DFT results

rev-vdW-DF2 gives the reaction Ir(CH2CCH2)(CO)3* → Ir(CO)3* + CH2CCH2* on Si-terminated IrSi(011) (axes b < a < c) a Ir-C distance in the transition state (breaking bond) of 3.47 Å, a magnitude of the transition state's imaginary frequency (rigid slab) of 129 cm-1, a net Bader charge on the adsorbate in the transition state of -2.00 e and a zero-point correction to the forward barrier of -0.05 eV.
PBE0-D3(BJ) gives gaseous SnPhCl3 a Sn-C distance (centre to ligand) of 2.105 Å, a Sn-Cl distance (centre to ligand) of 2.311 Å, an intrinsic atomic orbital charge on the central Sn of 1.27 e and a Bader charge on the central Sn of 1.94 e.
ωB97M-V/C-PCM//B3LYP-D4 gives F⁻-induced Sn–O bond scission in the SnO2 model cluster Sn(OH)3-OSn(OH)3 in water (plus 2 explicit H2O, etchant conc. 1 M, route beginning with attachment of the incoming group to the metal) (remark: this method missed its lab check; the metal has fewer neighbors than in many solids, so may react far more easily than its film; the metal may hold too few waters; ωB97M-V's barriers on metals are below measured ones; forms with a further bridge, which can be much lower, were left out) a Gibbs energy barrier at 25 °C (largest rise from the reactants or any minimum reached first) of 48.9 kJ/mol and a log10 of the Eyring rate per bond in s⁻¹ (25 °C, 1 mol/L of etchant) of 4.2.
a mean-field microkinetic model on r²SCAN+rVV10//rev-vdW-DF2 (worse than guessing on published processes) predicts that thermally activated ALD of TiSi on the (210) plane of TiSi terminated by silicon (cell edges a > c > b), dosing TiCl4 and then SiH4 (doses: 10 Pa for 2 s then 100 Pa for 10 s, with 5 s purges) (remark: this model missed its lab check; some by-products' volatility is assumed; no growth of TiSi; that may be false, as this functional puts deposition too far uphill) has a net Si growth per cycle (400 °C) of 0.00 atoms/nm² and a net Ti growth per cycle (400 °C) of 0.00 atoms/nm².
RPBE//rev-vdW-DF2 gives NH3* on Ru(10-11) (surface cell area 0.93 nm²) a mean adsorption energy per adsorbate (negative if bound) (1.1 per nm²) of -0.73 eV, a mean adsorption energy per adsorbate (negative if bound) (2.2 per nm²) of -0.64 eV, a mean adsorption energy per adsorbate (negative if bound) (3.2 per nm²) of -0.56 eV, a mean adsorption energy per adsorbate (negative if bound) (4.3 per nm²) of -0.44 eV, a mean adsorption energy per adsorbate (negative if bound) (5.4 per nm²) of -0.31 eV and a mean adsorption energy per adsorbate (negative if bound) (6.5 per nm²) of -0.20 eV.
RPBE//rev-vdW-DF2 predicts that the reaction Co(tmeda)Cl2(g) + Si3H8(g) → CoSi2(s) + tmeda(g) + SiCl2(g) + 4 H2(g) (tmeda: tetramethylethylenediamine) (remark: this method missed its lab check, putting depositions too far uphill) has an electronic reaction energy of -1.04 eV, a reaction free energy with each gas at 1 bar (200 °C) of -3.41 eV, a reaction free energy with each gas at 1 bar (300 °C) of -3.84 eV and a reaction free energy with each gas at 1 bar (400 °C) of -4.27 eV.
BEEF-vdW on rescaled rev-vdW-DF2 geometries gives S diffusion away from the bulk at the Al-terminated RuAl(100) surface (areal density 1.4 S atoms/nm², from the strongest binding site no more than 2.15 Å below the surface to the strongest one on it) (remark: not checked against measurements; a host atom moved far off its site; metastable, as a structure with a displaced host atom lies over 1 eV lower; the saddle leads to a state with a displaced host atom) an overall barrier (without zero-point energy) of 0.68 eV.
LAK on r²SCAN geometries predicts that an O atom (bonded to 2 In and 2 Ga; to 1 In and 2 Ga without the defect; 2.69 Å from the defect) at interstitial H (charge -1; as H on metal; nearest metals Ga at 1.7 Å, Zn at 1.7 Å, In at 3.0 Å, Ga at 3.0 Å and In at 3.2 Å) in amorphous In-Ga-Zn oxide (In:Ga:Zn = 2:2:1) (remark: such values missed their lab check; a learned potential made the glass; usually not the lowest form at this charge; includes a lasting rearrangement of the glass) has a quadrupole coupling C_Q of ¹⁷O of 2.92 MHz.